Relaxed structures from a DFT study of As on Ga's site at the perfect screw dislocation in GaP (F-43m)

They can include metastable forms and reference structures, such as a clean host or a free molecule. Learned potentials proposed many of the starting structures, and made any amorphous part.

The defect in the dipole's cell (AsGa287P288, charge -2), relaxed in r2SCAN:
576
Lattice="20.4179 -18.8984 1.9269 19.8643 18.8984 -1.9277 0 0 15.4207" pbc="T T T"
Ga 28.945 9.839 -0.939
P 13.305 8.994 -0.709
P 26.704 9.104 -0.729
Ga 13.304 6.636 -0.639
Ga 15.532 9.792 -0.568
Ga 24.451 13.027 -0.573
P 17.797 5.887 -0.474
P 24.487 5.937 -0.534
Ga 20.022 6.692 -0.459
P 20.01 9.054 -0.504
Ga 22.236 9.859 -0.544
P 15.528 12.15 -0.533
P 22.225 12.222 -0.486
Ga 17.748 12.959 -0.451
Ga 17.827 3.529 -0.329
P 17.726 15.316 -0.307
Ga 19.935 16.135 -0.282
Ga 15.787 0.367 -0.031
Ga 22.346 0.413 -0.009
Ga 39.15 0.382 0.028
P 19.865 18.49 -0.02
P 13.635 -0.483 0.051
Ga 5.563 0.459 0.102
P 24.686 -3.516 0.38
Ga 13.572 -2.84 0.373
P 5.475 2.807 0.374
Ga 34.627 3.501 0.375
Ga 26.922 -2.728 0.485
P 32.431 2.695 0.536
Ga 7.698 3.562 0.612
Ga 11.346 -6.051 0.744
P 11.39 -3.732 0.665
P 7.7 5.932 0.714
P 29.214 -6.676 0.815
Ga 30.094 6.681 0.864
P 30.084 9.048 0.938
Ga 9.931 6.685 1.032
P 9.935 9.049 0.953
P 9.086 -6.698 1.072
Ga 31.441 -5.91 1.128
P 27.842 5.987 1.145
P 31.423 -3.544 1.176
Ga 27.848 3.65 1.188
Ga 12.172 9.812 1.17
Ga 25.593 9.872 1.243
P 12.236 2.683 1.301
P 14.437 5.861 1.331
P 25.59 12.243 1.311
Ga 16.665 6.659 1.429
Ga 23.371 6.718 1.4
P 16.656 9.02 1.377
P 23.36 9.083 1.368
Ga 18.88 9.824 1.424
Ga 14.392 12.953 1.375
P 4.554 -3.505 1.521
Ga 33.652 -2.789 1.513
Ga 6.764 -2.665 1.454
P 10.299 -0.551 1.508
P 25.657 2.772 1.536
Ga 14.452 3.499 1.477
P 21.144 5.914 1.476
P 18.868 12.184 1.471
Ga 21.089 12.991 1.465
P 18.949 2.739 1.633
Ga 21.17 3.551 1.622
P 21.057 15.35 1.617
P 33.514 -0.458 1.876
P 23.468 -0.369 1.949
Ga 35.742 0.348 1.932
Ga 2.19 0.418 1.931
Ga 12.436 0.357 1.851
Ga 19.024 0.385 1.916
P 16.816 -0.434 1.959
P 6.686 -0.325 2.008
Ga 25.711 0.397 2.005
As 29.944 0.803 1.977
P 19.225 -16.159 2.206
Ga 21.436 -15.341 2.221
P 21.34 -3.541 2.211
Ga 16.882 -2.791 2.196
P 14.668 -3.603 2.319
Ga 23.562 -2.718 2.265
P 35.717 2.704 2.283
Ga 4.359 3.588 2.313
P 21.414 -12.98 2.354
Ga 16.948 -12.236 2.395
Ga 23.635 -12.173 2.426
P 16.938 -9.874 2.447
Ga 19.16 -9.07 2.4
P 19.147 -6.71 2.353
Ga 14.679 -5.963 2.447
Ga 21.37 -5.899 2.36
P 14.73 -13.03 2.487
P 23.631 -9.813 2.454
P 25.85 -6.645 2.511
P 28.078 -3.485 2.516
Ga 10.193 -2.802 2.503
Ga 25.855 -8.999 2.583
P 8.824 2.889 2.625
Ga 31.294 3.527 2.598
Ga 12.458 -9.11 2.653
P 12.457 -6.752 2.668
Ga 28.082 -5.839 2.679
P 31.252 5.897 2.722
Ga 8.742 0.567 2.9
Ga 28.951 9.837 2.92
P 29.079 2.775 2.953
P 11.077 5.878 3.025
P 32.585 -6.73 3.079
Ga 7.962 -5.868 3.062
Ga 30.301 -2.692 3.069
Ga 11.076 3.507 3.124
Ga 26.729 6.693 3.136
P 13.295 9.028 3.143
P 26.718 9.067 3.135
P 7.984 -3.489 3.222
Ga 13.305 6.662 3.215
P 24.491 5.933 3.316
P 20.005 9.047 3.349
Ga 15.526 9.809 3.285
Ga 22.231 9.852 3.311
P 15.515 12.168 3.317
Ga 24.447 13.019 3.276
P 34.792 -3.592 3.435
Ga 24.524 3.567 3.447
P 17.789 5.876 3.379
Ga 20.016 6.685 3.393
P 22.222 12.214 3.366
Ga 17.737 12.97 3.403
Ga 3.404 -2.728 3.506
P 15.587 2.703 3.463
Ga 17.813 3.514 3.525
P 17.709 15.329 3.545
Ga 37.003 -2.786 3.556
P 22.296 2.766 3.561
Ga 19.921 16.141 3.575
P 3.265 -0.381 3.837
P 36.941 -0.431 3.807
Ga 15.625 0.356 3.827
Ga 22.353 0.404 3.838
P 19.844 18.497 3.84
P 13.376 -0.459 3.925
P 30.134 -0.5 3.852
P 20.149 -0.408 3.858
P 26.968 -0.267 3.899
Ga 32.368 0.235 3.949
Ga 5.444 0.428 3.921
Ga 39.145 0.383 3.855
P 22.564 -16.125 4.125
P 18.004 -3.58 4.136
Ga 20.219 -2.764 4.11
Ga 18.071 -15.389 4.163
P 24.703 -3.503 4.238
Ga 13.519 -2.81 4.227
P 5.487 2.799 4.229
P 18.063 -13.023 4.304
Ga 20.284 -12.211 4.29
P 20.278 -9.848 4.33
P 22.494 -6.678 4.311
Ga 18.029 -5.938 4.276
Ga 26.909 -2.581 4.309
Ga 34.553 3.454 4.284
P 24.76 -12.951 4.359
Ga 15.818 -9.103 4.393
Ga 22.503 -9.037 4.367
P 15.809 -6.744 4.359
Ga 24.721 -5.854 4.399
Ga 13.611 -12.253 4.464
Ga 26.984 -12.154 4.53
P 13.599 -9.898 4.532
P 26.985 -9.798 4.533
P 11.273 -3.512 4.501
P 32.343 2.628 4.457
Ga 7.689 3.679 4.506
Ga 11.295 -5.91 4.594
P 7.684 6.009 4.582
P 29.222 -6.67 4.664
Ga 30.079 6.63 4.713
Ga 29.22 -9.027 4.752
P 30.074 9.009 4.79
P 9.938 9.064 4.806
P 9.078 -6.686 4.934
Ga 9.936 6.702 4.883
Ga 31.467 -5.936 4.98
P 31.471 -3.609 5.017
P 27.871 5.784 4.977
Ga 12.171 9.829 5.041
Ga 27.861 3.339 5.096
Ga 25.585 9.867 5.083
P 12.223 2.633 5.184
P 14.431 5.844 5.18
Ga 23.368 6.706 5.25
P 16.653 9.017 5.224
P 23.357 9.073 5.22
P 25.575 12.231 5.163
Ga 14.395 12.947 5.244
Ga 6.782 -2.701 5.281
Ga 14.445 3.474 5.339
P 21.14 5.911 5.327
Ga 16.659 6.653 5.281
Ga 18.879 9.824 5.274
P 18.87 12.186 5.318
Ga 21.093 12.996 5.315
P 4.56 -3.519 5.368
Ga 33.671 -2.808 5.38
P 25.595 2.737 5.383
Ga 8.713 0.525 5.517
P 18.948 2.737 5.481
Ga 21.171 3.548 5.465
P 21.066 15.357 5.462
Ga 19.014 0.38 5.733
Ga 25.664 0.363 5.666
P 33.686 -0.474 5.761
P 6.576 -0.374 5.794
P 16.814 -0.443 5.752
P 23.436 -0.389 5.811
Ga 35.849 0.342 5.788
Ga 2.185 0.419 5.813
Ga 12.346 0.32 5.919
Ga 16.872 -2.798 6.035
P 19.219 -16.16 6.054
Ga 21.431 -15.345 6.069
P 14.659 -3.616 6.143
P 21.332 -3.552 6.073
Ga 23.553 -2.733 6.106
P 35.74 2.695 6.144
P 21.417 -12.983 6.206
P 19.141 -6.719 6.214
Ga 21.364 -5.908 6.216
Ga 4.355 3.588 6.151
Ga 16.927 -12.257 6.257
Ga 23.638 -12.171 6.281
P 16.928 -9.889 6.309
P 23.634 -9.811 6.308
Ga 19.151 -9.081 6.259
Ga 14.672 -5.977 6.288
P 28.107 -3.475 6.35
P 14.707 -13.065 6.358
Ga 25.863 -9.006 6.433
P 25.861 -6.648 6.361
P 8.82 2.765 6.413
Ga 12.445 -9.129 6.477
P 12.444 -6.763 6.465
Ga 28.094 -5.827 6.526
Ga 31.175 3.441 6.505
Ga 10.19 -2.897 6.569
P 31.203 5.833 6.589
P 30.485 -0.469 6.824
Ga 28.943 9.818 6.764
Ga 7.941 -5.884 6.926
Ga 30.352 -2.759 6.9
P 10.284 -0.571 6.912
P 11.064 5.873 6.873
Ga 26.729 6.67 6.921
P 32.581 -6.711 6.965
Ga 11.038 3.506 6.952
P 13.304 8.998 6.986
P 26.713 9.046 6.956
P 7.943 -3.518 7.106
P 28.962 2.684 7.059
Ga 13.304 6.639 7.063
Ga 15.531 9.793 7.139
Ga 24.449 13.027 7.129
P 17.796 5.886 7.232
P 24.491 5.918 7.162
Ga 20.02 6.691 7.245
P 20.007 9.053 7.202
Ga 22.234 9.857 7.16
P 15.529 12.15 7.17
P 22.223 12.221 7.22
P 34.796 -3.6 7.312
P 15.612 2.708 7.321
Ga 24.509 3.552 7.31
Ga 17.747 12.959 7.256
Ga 37.003 -2.79 7.425
Ga 3.416 -2.719 7.353
P 22.278 2.764 7.416
Ga 17.826 3.528 7.376
P 17.728 15.317 7.396
Ga 19.937 16.136 7.426
P 3.346 -0.368 7.694
P 20.097 -0.409 7.713
P 26.71 -0.382 7.72
P 36.949 -0.437 7.702
Ga 32.453 0.268 7.732
Ga 15.785 0.365 7.674
Ga 22.306 0.406 7.679
Ga 39.142 0.382 7.729
P 19.868 18.491 7.68
P 13.633 -0.487 7.76
Ga 5.561 0.459 7.809
P 22.558 -16.121 7.981
Ga 18.081 -15.383 8.016
P 17.982 -3.58 7.989
Ga 20.199 -2.764 7.961
Ga 20.288 -12.21 8.142
Ga 18.012 -5.941 8.13
P 24.696 -3.52 8.094
Ga 13.568 -2.844 8.082
Ga 28.87 0.444 8.128
P 5.476 2.806 8.081
Ga 34.577 3.467 8.128
P 18.069 -13.02 8.158
P 24.762 -12.95 8.217
P 20.282 -9.85 8.184
Ga 15.795 -9.112 8.248
Ga 22.506 -9.04 8.221
P 15.789 -6.747 8.216
P 22.496 -6.682 8.166
Ga 24.724 -5.871 8.25
Ga 26.927 -2.695 8.174
Ga 13.565 -12.274 8.321
P 32.373 2.637 8.309
Ga 7.699 3.56 8.32
Ga 26.981 -12.138 8.414
P 13.565 -9.898 8.388
P 26.986 -9.785 8.402
P 11.387 -3.739 8.374
P 7.701 5.929 8.423
P 29.226 -6.662 8.522
Ga 11.342 -6.06 8.453
Ga 29.227 -9.026 8.611
Ga 30.081 6.668 8.567
P 30.079 9.039 8.649
Ga 9.932 6.679 8.74
P 9.939 9.042 8.66
P 9.083 -6.714 8.78
Ga 31.454 -5.897 8.869
P 31.439 -3.529 8.941
Ga 27.836 3.652 8.924
P 27.826 5.989 8.86
Ga 12.182 9.783 8.88
Ga 25.595 9.862 8.922
P 12.236 2.681 9.009
P 14.438 5.859 9.035
P 25.59 12.235 9.005
Ga 16.666 6.656 9.137
Ga 23.373 6.713 9.096
P 16.657 9.017 9.084
P 23.361 9.078 9.07
Ga 18.882 9.822 9.131
Ga 14.409 12.929 9.093
P 4.553 -3.505 9.227
Ga 6.763 -2.666 9.161
P 10.299 -0.553 9.216
P 25.629 2.782 9.244
Ga 14.453 3.497 9.184
P 21.143 5.914 9.181
P 18.87 12.182 9.178
Ga 21.09 12.99 9.172
Ga 33.67 -2.813 9.25
P 18.943 2.739 9.341
Ga 21.162 3.551 9.323
P 21.059 15.349 9.325
P 33.617 -0.466 9.628
Ga 2.193 0.419 9.636
Ga 12.437 0.356 9.56
Ga 19.009 0.385 9.625
Ga 25.587 0.405 9.582
P 16.805 -0.436 9.67
P 23.393 -0.383 9.652
P 6.684 -0.326 9.716
Ga 35.818 0.354 9.666
P 19.224 -16.158 9.909
Ga 21.435 -15.339 9.927
P 21.328 -3.55 9.92
Ga 16.877 -2.794 9.906
P 14.663 -3.607 10.03
Ga 23.547 -2.73 9.958
P 35.746 2.708 10
Ga 4.361 3.587 10.02
P 21.416 -12.978 10.062
Ga 16.933 -12.252 10.107
Ga 23.637 -12.17 10.135
Ga 19.152 -9.079 10.11
P 19.141 -6.718 10.063
Ga 21.364 -5.907 10.067
P 14.712 -13.057 10.203
P 16.929 -9.886 10.158
P 23.636 -9.808 10.164
P 25.865 -6.635 10.223
Ga 14.675 -5.968 10.156
P 28.125 -3.472 10.239
Ga 10.191 -2.803 10.211
Ga 25.862 -8.994 10.293
P 8.823 2.886 10.334
Ga 31.23 3.503 10.328
Ga 12.452 -9.116 10.362
P 12.454 -6.757 10.379
Ga 28.108 -5.843 10.394
P 31.221 5.875 10.438
Ga 8.741 0.565 10.608
Ga 28.827 0.595 10.632
Ga 28.949 9.851 10.622
P 11.078 5.872 10.735
P 32.608 -6.768 10.789
Ga 7.96 -5.87 10.764
P 28.966 2.923 10.834
Ga 11.076 3.502 10.834
Ga 26.703 6.75 10.824
P 26.707 9.107 10.835
P 7.983 -3.49 10.929
Ga 30.354 -2.793 10.912
Ga 13.31 6.646 10.926
P 13.304 9.007 10.854
P 24.483 5.944 11.024
Ga 15.533 9.794 10.998
Ga 22.235 9.849 11.016
P 15.528 12.152 11.033
Ga 24.45 13.015 10.978
P 17.791 5.876 11.089
Ga 20.018 6.684 11.102
P 20.007 9.047 11.058
P 22.224 12.213 11.073
Ga 17.748 12.961 11.116
P 34.823 -3.615 11.153
Ga 3.405 -2.728 11.213
P 15.587 2.705 11.174
Ga 17.814 3.515 11.237
Ga 24.501 3.579 11.151
Ga 37.029 -2.796 11.271
P 22.281 2.774 11.271
P 17.723 15.319 11.261
Ga 19.932 16.138 11.288
P 3.265 -0.381 11.545
P 36.992 -0.44 11.533
P 26.797 -0.317 11.534
Ga 15.624 0.358 11.54
Ga 22.32 0.418 11.548
P 13.376 -0.457 11.636
P 20.129 -0.408 11.57
Ga 32.613 0.348 11.639
Ga 5.443 0.427 11.629
Ga 39.184 0.383 11.572
P 19.86 18.494 11.561
P 22.568 -16.124 11.83
P 17.999 -3.582 11.846
Ga 20.213 -2.764 11.819
Ga 18.094 -15.38 11.87
P 24.693 -3.497 11.945
Ga 13.52 -2.808 11.937
P 30.456 -0.544 11.906
P 5.486 2.798 11.939
P 18.07 -13.016 12.013
Ga 20.29 -12.206 11.998
P 20.282 -9.843 12.039
P 22.497 -6.672 12.019
Ga 18.025 -5.941 11.985
Ga 26.914 -2.659 12.021
Ga 34.61 3.493 11.986
P 24.76 -12.953 12.068
Ga 15.811 -9.109 12.102
Ga 22.507 -9.033 12.076
P 15.805 -6.748 12.069
Ga 24.726 -5.858 12.107
Ga 13.59 -12.268 12.171
Ga 26.984 -12.161 12.239
P 13.589 -9.908 12.243
P 26.985 -9.805 12.244
P 11.273 -3.508 12.21
P 32.396 2.683 12.152
Ga 7.688 3.675 12.216
Ga 11.295 -5.905 12.301
P 7.683 6.004 12.292
P 29.229 -6.696 12.38
Ga 30.076 6.681 12.42
Ga 29.222 -9.052 12.463
P 9.94 9.05 12.52
P 30.079 9.048 12.499
P 9.077 -6.676 12.641
Ga 9.936 6.69 12.595
Ga 31.492 -6.043 12.702
P 27.827 5.979 12.723
P 31.536 -3.725 12.763
Ga 27.817 3.626 12.784
Ga 12.18 9.789 12.758
Ga 25.579 9.885 12.797
P 12.223 2.634 12.896
P 14.432 5.842 12.896
P 16.657 9.012 12.94
P 23.356 9.079 12.932
P 25.574 12.244 12.874
Ga 6.782 -2.701 12.989
P 21.14 5.915 13.041
Ga 16.662 6.65 12.995
Ga 23.366 6.714 12.965
Ga 18.883 9.82 12.987
P 18.875 12.182 13.033
Ga 14.403 12.93 12.956
Ga 21.098 12.993 13.027
P 4.561 -3.521 13.074
Ga 33.717 -2.835 13.093
P 25.611 2.811 13.095
Ga 14.446 3.473 13.053
Ga 8.712 0.524 13.227
P 18.949 2.74 13.196
Ga 21.17 3.553 13.184
P 21.07 15.354 13.177
Ga 25.646 0.453 13.407
P 33.762 -0.485 13.468
P 6.575 -0.374 13.504
P 16.816 -0.438 13.467
P 23.442 -0.367 13.498
Ga 2.196 0.418 13.528
Ga 19.017 0.384 13.455
Ga 35.921 0.352 13.51
Ga 12.347 0.321 13.631
Ga 16.875 -2.793 13.747
P 19.242 -16.158 13.758
Ga 21.448 -15.342 13.777
P 21.336 -3.54 13.781
Ga 23.555 -2.718 13.822
P 35.785 2.704 13.837
P 21.422 -12.981 13.915
P 19.146 -6.71 13.923
Ga 21.369 -5.899 13.926
P 14.662 -3.609 13.853
Ga 4.357 3.586 13.863
Ga 16.943 -12.241 13.965
Ga 23.641 -12.172 13.99
P 16.934 -9.877 14.018
P 23.632 -9.813 14.018
Ga 19.158 -9.071 13.968
Ga 14.677 -5.969 13.997
P 14.721 -13.039 14.066
Ga 25.86 -9.017 14.143
P 25.851 -6.658 14.072
P 28.079 -3.515 14.062
P 8.818 2.764 14.125
Ga 12.452 -9.109 14.184
P 12.449 -6.748 14.174
Ga 28.086 -5.875 14.239
P 30.437 -0.567 14.172
Ga 31.219 3.504 14.181
Ga 10.192 -2.893 14.28
P 31.211 5.878 14.285
Ga 7.942 -5.877 14.636
Ga 30.333 -2.894 14.562
P 10.285 -0.568 14.624
P 28.954 2.831 14.643
P 11.064 5.871 14.587
P 32.598 -6.761 14.686
Ga 11.037 3.505 14.664
Ga 26.703 6.752 14.679
P 7.944 -3.513 14.817
P 34.809 -3.615 15.029
P 15.613 2.71 15.036
Ga 24.514 3.57 15.043
Ga 37.015 -2.796 15.137
Ga 3.42 -2.722 15.065
P 22.288 2.771 15.133
Ga 32.47 0.356 15.332
Ga 28.721 0.568 15.282
P 3.349 -0.371 15.411
P 20.126 -0.4 15.425
P 26.648 -0.399 15.417
P 36.961 -0.444 15.431
P 22.561 -16.123 15.694
Ga 18.119 -15.373 15.718
P 17.99 -3.572 15.699
Ga 20.209 -2.756 15.676
Ga 18.019 -5.933 15.841
P 18.08 -13.012 15.866
P 24.761 -12.952 15.928
Ga 20.297 -12.205 15.851
P 20.285 -9.844 15.893
Ga 22.508 -9.037 15.932
P 15.795 -6.736 15.925
P 22.494 -6.679 15.875
Ga 13.582 -12.249 16.029
Ga 15.804 -9.1 15.958
Ga 24.719 -5.871 15.963
Ga 26.979 -12.143 16.124
P 13.572 -9.878 16.095
P 26.982 -9.791 16.113
Ga 29.223 -9.037 16.322
